Calculated properties

CaIrGa3 [I4mm], (100) slab, 6.3 Å thick film | r2SCAN+SOC (remark: doubtful: it includes the strain energy of another functional's geometry) | surface energy γ: 1.08 J/m^2